DFT results

MnW3O12 (space group P-1) by r2SCAN+U → calculated E_g 1.20 eV
Al2BiYO6 (space group R3) by HSE06 → calculated E_g 4.17 eV
Ag4Ti3C2 (space group P-3m1) by r²SCAN → calculated E_g 0.00 eV
Li7Ge2B3O12 (space group P-4) by B3LYP → calculated E_g 6.42 eV
LaAlP2 (space group Pnma) by DD-r2SCANH with spin-orbit coupling → calculated E_g 0.52 eV
TiSi7C8 (space group F-43m) by HSE06 → calculated E_g 2.74 eV
GaSi4H3Se (space group P21/m) by HSE06 → calculated E_g 2.47 eV
La2AlN3 (space group C2/c) by r²SCAN → calculated E_g 2.05 eV